Computed values

formula; symmetry; case; method; remark; result
SrTeWO6; P3, No. 143; -; DFT (r2SCAN); doubtful: two programs disagree under PBEsol; hole effective mass m_h* harmonically averaged over directions 5.457 m₀
PbHg2Zn3Se6; Pmm2; -; vdW-DF-cx; -; hole effective mass m_h* harmonically averaged over directions 0.941 m₀
C10H22Cl4Se2Sn; C2/c, No. 15; -; rVV10; doubtful; hole effective mass m_h* harmonically averaged over directions 9.091 m₀
Al2Sc3Ga2N7; I4mm, No. 107; -; DFT (r2SCAN); -; hole effective mass m_h* harmonically averaged over directions 0.368 m₀
Mg2GeSiP4; I-4; -; DFT (r2SCAN); -; hole effective mass m_h* harmonically averaged over directions 0.360 m₀
LiCdAlTe3; Cm, No. 8; -; DFT (LDA); doubtful; hole effective mass m_h* harmonically averaged over directions 0.369 m₀
In2AlPAs2; Pm, No. 6; under uniaxial strain of -1% in the [001] direction; DFT-PBEsol; -; "hole effective mass m_h* harmonically averaged over directions 0.101 m₀; strain energy per atom 0.848 meV atom⁻¹; tension-positive uniaxial stress -1.055 GPa"
Ag2MgSiO4; I-4; -; SCAN; doubtful; hole effective mass m_h* harmonically averaged over directions 2.361 m₀
zinc cyanamide (ZnCN2); R-3m, No. 166; -; DFT-PBEsol; doubtful; hole effective mass m_h* harmonically averaged over directions 0.868 m₀
Ga2Al2PAs3; P3m1, No. 156; under uniaxial strain of -1% in the [0001] direction; PBEsol+D3(BJ); -; "hole effective mass m_h* harmonically averaged over directions 0.216 m₀; strain energy per atom 1.020 meV atom⁻¹; tension-positive uniaxial stress -1.470 GPa"
orthorhombic tridymite (silica); C222_1, No. 20; -; DFT-PBEsol; doubtful; hole effective mass m_h* harmonically averaged over directions 2.374 m₀
C48H20I4; P-1; -; optB86b-vdW; -; hole effective mass m_h* harmonically averaged over directions 4.258 m₀
TlYbSe2; P6_3/mmc, No. 194; -; DFT (r2SCAN); 4f levels left out; hole effective mass m_h* harmonically averaged over directions 0.283 m₀
calcium bromide chloride (CaBrCl); Cmmm, No. 65; -; DFT-PBEsol; -; hole effective mass m_h* harmonically averaged over directions 1.970 m₀
Rb3SbF6; R3, No. 146; -; DFT-PBEsol; doubtful; hole effective mass m_h* harmonically averaged over directions 5.997 m₀
Ba2ScBiPb2O9; Cmmm, No. 65; with the lattice vectors of Ba2ScBiTi2O9; optB88-vdW; doubtful; hole effective mass m_h* harmonically averaged over directions 0.949 m₀
sodium antimony disulfide (NaSbS2); C2/m, No. 12; -1.5% equibiaxial strain in (001); DFT-PBEsol; doubtful: the gap is so narrow that the bands may be inverted; hole effective mass m_h* harmonically averaged over directions 0.060 m₀
ZnLuAlSe4; I-4, No. 82; -; DFT (r2SCAN); -; "hole effective mass m_h* harmonically averaged over directions 1.591 m₀; G_H 11.70 GPa; Hill Young's modulus E_H 31.40 GPa; elastic stiffness constant C11 51.62 GPa; elastic stiffness constant C12 23.51 GPa"
Li2RaGeSe4; I-42m; -1.6% uniaxial strain along [100]; DFT (r2SCAN); -; "hole effective mass m_h* harmonically averaged over directions 0.877 m₀; strain energy per atom 0.785 meV atom⁻¹; tension-positive uniaxial stress -0.685 GPa"
CsK2Au3C6; C2/m, No. 12; -; vdW-DF; -; hole effective mass m_h* harmonically averaged over directions 0.809 m₀
CaTiPb2O6; P4mm; +0.75% biaxial strain in the (001) plane; DFT (r2SCAN); -; "hole effective mass m_h* harmonically averaged over directions 0.780 m₀; strain energy per atom 0.556 meV atom⁻¹; mean in-plane normal stress in the tension-positive convention 0.713 GPa"
C14H14Cl2HgN2O; P-1, No. 2; -; rVV10; doubtful; hole effective mass m_h* harmonically averaged over directions 2.803 m₀
Li6Sr4TaNbN8; C2, No. 5; -; DFT-PBEsol; -; "hole effective mass m_h* harmonically averaged over directions 1.791 m₀; optical transition energy (median) 5.729 eV"
InGaP2; P3m1; +1.5% biaxial strain in the (0001) plane, other dimensions held; AM05; -; hole effective mass m_h* harmonically averaged over directions 0.164 m₀